First-principles data

According to r2SCAN+SOC, Pd2In3 (space group P-3m1, #164) (+2.4% strain along the [0001] axis, no transverse cell relaxation) (remark: doubtful) has a strain energy Es of 6.173 meV per atom.
At the PET-MAD-S 1.6+D3(BJ) (machine-learned potential) level, Sc2InGaN4 (space group Cmmm, #65) (ε_biax = +1.2% in the (100) plane) shows a strain energy Es of 4.609 meV per atom and a mean biaxial stress (tension positive) of 5.417 GPa.
According to Stillinger-Weber (force field), ordered Cd0.5Zn0.5Te (space group Pmc2_1, #26) (+3% shear, axes [100] and [001]) has a strain energy Es of 1.574 meV per atom and a tangential stress of 0.548 GPa.
According to optB88-vdW, Ba3Sr4O7 (space group Immm, #71) (under uniaxial strain of -3.6% in the [001] direction) has a strain energy Es of 9.961 meV per atom and a σ (uniaxial, tension positive) of -4.642 GPa.
At the DFT-PBEsol level, orthorhombic ZnGeN2 (+2.25% (001) biaxial strain, out-of-plane dimension fixed) shows a strain energy Es of 14.95 meV per atom and a mean biaxial stress (tension positive) of 8.936 GPa.
According to PET-MAD-S 1.6 (machine-learned potential), Ti3Ru (space group Immm, #71) (ε_biax = -2% in the (001) plane) has a strain energy Es of 10.89 meV per atom and a mean biaxial stress (tension positive) of -5.510 GPa.
At the Stillinger-Weber (force field) level, Zn3S2Te (space group I-4m2) (-0.5% uniaxial strain along [001]) shows a strain energy Es of 0.110 meV per atom and a σ (uniaxial, tension positive) of -0.304 GPa.
According to DFT-r2SCAN, GeSi10C (space group P3m1, #156) (ε_biax = -3% in the (0001) plane) has a strain energy Es of 25.08 meV per atom and a mean biaxial stress (tension positive) of -7.464 GPa.
At the DFT (LDA) level, Ag2Au (space group I4/mmm, #139) (ε_biax = +3% in the (001) plane) (remark: doubtful) shows a strain energy Es of 3.927 meV per atom.
According to GFN1-xTB (tight binding), InAlPAs (space group Pmm2, #25) (under uniaxial strain of -1.5% in the [001] direction) has a strain energy Es of 0.578 meV per atom and a σ (uniaxial, tension positive) of -0.488 GPa.
According to DFT (LDA), B4 MgSe (under uniaxial strain of +1.5% in the [11-20] direction) has a strain energy Es of 0.727 meV per atom and a σ (uniaxial, tension positive) of 0.613 GPa.
According to DFT-r2SCAN, SrCa2As2 (space group P-3m1, #164) (ε_biax = -1.2% in the (0001) plane) has a strain energy Es of 2.197 meV per atom and a mean biaxial stress (tension positive) of -0.972 GPa.
According to CHGNet 0.3.0 (machine-learned potential), D022 VNi3 (space group I4/mmm) (+0.8% uniaxial strain along [001]) has a strain energy Es of 0.136 meV per atom and a σ (uniaxial, tension positive) of 0.471 GPa.
At the DFT-r2SCAN level, CsCuC2 (space group P4_2/mmc, #131) (under uniaxial strain of +0.75% in the [110] direction) shows a strain energy Es of 0.024 meV per atom and a σ (uniaxial, tension positive) of 0.038 GPa.
According to DFT-PBEsol, CsSnH (space group Ama2, #40) (+2.25% shear, axes [010] and [100]) has a strain energy Es of 0.115 meV per atom and a tangential stress of 0.051 GPa.
At the r2SCAN+D3(BJ) level, BaYCuS3 (space group Cmcm) (+3.38% shear strain between [001] and [010]) shows a strain energy Es of 1.327 meV per atom and a tangential stress of 0.566 GPa.
According to DFT-r2SCAN, Ga2Al2BAs5 (space group R3m, #160) (ε_biax = +1.5% in the (10-10) plane) has a strain energy Es of 4.966 meV per atom and a mean biaxial stress (tension positive) of 2.471 GPa.
According to r2SCAN+D3(BJ), LuSbI6 (space group C2) (+2% biaxial strain in the (001) plane, other dimensions held) has a strain energy Es of 3.408 meV per atom and a mean biaxial stress (tension positive) of 0.619 GPa.
At the GFN1-xTB (tight binding) level, Zr3S2Se4 (space group P-3m1, #164) (+2% (0001) biaxial strain, out-of-plane dimension fixed) (remark: doubtful: it relaxed to a cell whose proportions differ from the given one's by over 8%) shows a strain energy Es of 6.712 meV per atom and a mean biaxial stress (tension positive) of 2.199 GPa.
According to DFT-r2SCAN, BaSrMo2O8 (space group Pm, #6) (ε_biax = +0.8% in the (100) plane) has a strain energy Es of 0.335 meV per atom and a mean biaxial stress (tension positive) of 0.413 GPa.
At the BEEF-vdW level, Ga5PAsSb3 (space group R3m, #160) (ε_biax = +1.6% in the (10-10) plane) shows a strain energy Es of 3.926 meV per atom and a mean biaxial stress (tension positive) of 1.488 GPa.
At the PET-MAD-S 1.6 (machine-learned potential) level, IrSb3 (space group Im-3, #204) (-2.4% (111) biaxial strain, out-of-plane dimension fixed) shows a strain energy Es of 22.21 meV per atom and a mean biaxial stress (tension positive) of -6.372 GPa.
At the DFT-r2SCAN level, CdZn3Se4 (space group R3m) (+2.4% biaxial strain in the (11-20) plane, other dimensions held) shows a strain energy Es of 11.86 meV per atom and a mean biaxial stress (tension positive) of 3.107 GPa.
According to DFT (LDA), wurtzite InSb (under uniaxial strain of +0.75% in the [0001] direction) has a strain energy Es of 0.480 meV per atom and a σ (uniaxial, tension positive) of 0.604 GPa.